{"formula": "MoO₃ (molybdic anhydride)", "sg": "R3c, no. 161", "case": "(112̄3) face", "xc": "r2SCAN meta-GGA", "remark": "may be polar", "surface energy [J m-2]": 0.83}
{"formula": "(311) ZrNi₄Cd surface", "sg": "F4̄3m, no. 216", "case": "no spin", "xc": "r2SCAN meta-GGA", "surface energy [J m-2]": 2.14}
{"formula": "(102) SnSb₃S₃Br₅ surface", "sg": "P1, no. 1", "xc": "r2SCAN+rVV10", "surface energy [J m-2]": 0.23}
{"formula": "Li4Hg2Al2SiS9", "sg": "C2", "case": "(11-3) surface", "xc": "r2SCAN meta-GGA", "surface energy [J m-2]": 0.52}
{"formula": "(120) GdGa₁₈B₅N₂₄ surface", "sg": "P1, no. 1", "xc": "r2SCAN meta-GGA", "surface energy [J m-2]": 1.62}
{"formula": "MgBeSe2", "sg": "Pna21", "case": "(110) surface", "xc": "r2SCAN+rVV10", "surface energy [J m-2]": 0.55}
{"formula": "(001) Zr₃TiWMnGe₃ surface", "sg": "Immm, no. 71", "xc": "r2SCAN meta-GGA", "surface energy [J m-2]": 1.63}
{"formula": "Th₃P₄ (trithorium tetraphosphide)", "sg": "I4̄3d, no. 220", "case": "(100) face", "xc": "r2SCAN meta-GGA", "remark": "may be polar", "surface energy [J m-2]": 1.29}
{"formula": "RbGa3O5", "sg": "P212121", "case": "(011) surface", "xc": "r2SCAN meta-GGA", "surface energy [J m-2]": 0.82}
{"formula": "(0001) KSc(CO₃)₂ surface", "sg": "R3̄, no. 148", "xc": "r2SCAN meta-GGA", "remark": "may be polar", "surface energy [J m-2]": 1.05}
{"formula": "(112̄0) Ag₁₆AuTa₁₅O₄₈ surface", "sg": "R3̄, no. 148", "xc": "r2SCAN meta-GGA", "remark": "may be polar", "surface energy [J m-2]": 1.22}
{"formula": "Ba3TiO5", "sg": "P4/ncc", "case": "(201) surface", "xc": "r2SCAN+U", "remark": "perhaps lowered by a distortion", "surface energy [J m-2]": 0.74}
{"formula": "(201) Pt₂Zn surface", "sg": "Pmma, no. 51", "xc": "r2SCAN meta-GGA", "surface energy [J m-2]": 1.64}
{"formula": "(100) SrLaCdNbO₆ surface", "sg": "P2₁, no. 4", "xc": "r2SCAN meta-GGA", "surface energy [J m-2]": 1.09}
{"formula": "(010) BiAsS₃ surface", "sg": "P2₁/c, no. 14", "xc": "r2SCAN+rVV10", "surface energy [J m-2]": 0.26}
{"formula": "(100) Cu₂GeSe₂S surface", "sg": "Imm2, no. 44", "xc": "r2SCAN meta-GGA", "surface energy [J m-2]": 0.37}